DFT results

Q: What does r²SCAN give for Ca2IrCdC (P4/mmm) (on the lattice of Ca2IrAgC)?
A: The average nearest-neighbour interatomic distance is 2.432 angstrom and the mean distance between the cadmium site and the 22 closest atoms is 3.665 angstrom.

Q: What does r²SCAN give for tetragonal Ga2 Po1 S4 (I4/m) (+3.6% biaxial strain in (001), no Poisson relaxation)?
A: The average nearest-neighbour interatomic distance is 2.370 angstrom, the shortest bond length from S to its first coordination sphere is 2.301 angstrom and the longest S bond length in the first coordination shell is 2.301 angstrom.